Computed values

Calculations on CsRb₂PtO₄ (space group Immm, orthorhombic) with DFT (r2SCAN) yield an average electron effective mass of 23.00 m₀. With r2SCAN+rVV10, we obtain for Cs₅KH₆ (space group C2/m, monoclinic) an average electron effective mass of 0.51 m₀. Calculations on Na5Pr4Ge4O16F (space group I-4) with DFT (r2SCAN) yield an average electron effective mass of 0.48 m₀. With DFT (r2SCAN), we obtain for CaMgF4 (space group P4/nbm) an average electron effective mass of 0.56 m₀. With DFT (r2SCAN), we obtain for K₃Mg₂US₆ (space group C2/m, monoclinic) an average electron effective mass of 7.60 m₀. Calculations on Ba₃P₂ (space group Ia-3, cubic) with r2SCAN+rVV10 yield an average electron effective mass of 0.34 m₀. With DFT (r2SCAN), we obtain for ZnHfF6 (space group R-3) an average electron effective mass of 0.59 m₀. Calculations on LaAgSe2 (space group R-3m) with r2SCAN+rVV10 yield an average electron effective mass of 1.10 m₀. With DFT (r2SCAN), we obtain for GdPuO₄ (space group I4₁/amd, tetragonal) an average electron effective mass of 3.50 m₀. Calculations on RuSbAs (space group P2₁/c, monoclinic) with DFT (r2SCAN) yield an average electron effective mass of 0.77 m₀. With DFT (r2SCAN), we obtain for KSmPdO₃ (space group C2/m, monoclinic) an average electron effective mass of 0.54 m₀. Calculations on NpGeI₆ (space group C2/m, monoclinic) with r2SCAN+rVV10 yield an average electron effective mass of 3.40 m₀. With r2SCAN+U+rVV10, we obtain for CrVO2Cl2 (space group Pmm2) an average electron effective mass of 5.10 m₀. Calculations on BaAcSbTe (space group R3m, rhombohedral) with r2SCAN+rVV10 yield an average electron effective mass of 0.31 m₀. With DFT (r2SCAN), we obtain for BaPtF₆ (space group R-3, rhombohedral) an average electron effective mass of 4.20 m₀. Calculations on Rb2LiRhF6 (space group R-3m) with DFT (r2SCAN) yield an average electron effective mass of 12.00 m₀. Calculations on C₆H₆IN (space group P3₂, trigonal) with r2SCAN+rVV10 yield an average electron effective mass of 3.50 m₀. Calculations on RbPbCuS₂ (space group P2/c, monoclinic) with r2SCAN+rVV10 yield an average electron effective mass of 0.41 m₀. With DFT (r2SCAN), we obtain for LaErS₃ (space group P2₁/m, monoclinic) an average electron effective mass of 0.50 m₀. With DFT (r2SCAN), we obtain for Pb3V2O8 (space group R-3m) an average electron effective mass of 5.20 m₀. With r2SCAN+rVV10, we obtain for (SF₃)(BF₄) (space group Pnma, orthorhombic) an average electron effective mass of 7.50 m₀. Calculations on Cu2HfS3 (space group P21/m) with DFT (r2SCAN) yield an average electron effective mass of 1.10 m₀. With r2SCAN+rVV10, we obtain for C₉H₁₉NO₇ (space group P1, triclinic) an average electron effective mass of 14.00 m₀. Calculations on CsNiBr3 (space group P63/mmc) with r2SCAN+U+rVV10 yield an average electron effective mass of 7.50 m₀.